Sn₃Si (space group P3m1)
functional: PET-OMAD-S (machine-learned potential)
volume: 30.6 Å³/atom

InS (space group P6₃/mmc)
functional: r2SCAN+D3(BJ)
electron effective mass: 0.18 m_e
observed: InS (orthorhombic, Pnnm): electron mass = 0.4 m_e

CsAgCl2 (space group Cmcm), (001) surface, 5.8 Å film
functional: RPBE+D3(BJ)
remark: doubtful: it includes the strain energy of another functional's geometry
surface energy: 0.43 J/m2

RbTlTe (space group Pnma)
functional: HSE
calculated widest gap near the Fermi level: 1.766 eV
calculated gap between filled and empty levels: 1.766 eV

GeSiC2 (space group R3m), neutral Cu interstitial, 28-atom cell, from the pure elements
functional: PET-OMat-S (machine-learned potential)
formation energy: 3.97 eV

Sc₃YIn₂Al₃N₉ (space group P31m)
functional: GGA-PBEsol
formation energy: -1.23 eV/atom

HfSnS₂Se₂ (space group P2/m)
functional: PBE+D3(BJ)
lattice constant a: 5.915 Å
lattice constant b: 3.693 Å
lattice constant c: 6.550 Å
density: 6.036 g/cm³
mean distance to the nearest neighbour: 2.612 Å
β of the conventional cell: 93.20 °

SnMoSe4 (space group P-6m2), Sb substituting for Sn, 1 in 4
functional: rev-vdW-DF2
density of states within about 0.4 eV of the Fermi level: 0.360 states/eV per atom

Zn₂SeTe (space group P2), S dopant on a Te site (S_Te) (site 1 of 2), 1 in 6
functional: HSE06@PBE
calculated widest gap near the Fermi level: 1.309 eV
calculated gap between filled and empty levels: 1.309 eV
observed: undoped ZnSe0.5Te0.5 (alloy, F-43m): band gap = 2.3 eV

CoNi (space group Fd-3m)
functional: GGA-PBEsol
lattice constant a: 6.921 Å
density: 9.428 g/cm³
mean distance to the nearest neighbour: 2.447 Å
shortest distance between two atoms: 2.447 Å

GeSi₅ (space group I4̄m2), neutral Si vacancy (V_Si) (site 3 of 3), 30-atom cell, Ge-rich
functional: RPBE
remark: doubtful: it includes the strain energy of another functional's geometry
formation energy: 2.79 eV

orthorhombic Ti₃Sn(0 0 1), 7.0 Å film
functional: r2SCAN+rVV10
work function: 4.34 eV

AlGaPAs (space group Pmc21), (010) surface, 13.6 Å film
functional: MS2
calculated band gap: 1.32 eV

FePdNi(0 1 0) (space group Imm2), 3.5 Å film
functional: GGA-PBEsol
mean distance to the nearest neighbour: 2.401 Å
distance between the film's outermost nuclei: 1.976 Å
shortest distance between two atoms: 2.347 Å

BiTaSe₄ (space group Cm), two-dimensional (2D) nanosheet, 2 layers
functional: PBE+D3(BJ)
mean distance to the nearest neighbour: 2.630 Å
height between the outermost atoms: 9.764 Å
mean spacing of the layers: 6.244 Å

rocksalt SrSe(1 1 0) (space group Fm3̄m), 15.4 Å film
functional: PET-OMat-S (machine-learned potential)
surface energy: 0.70 J/m2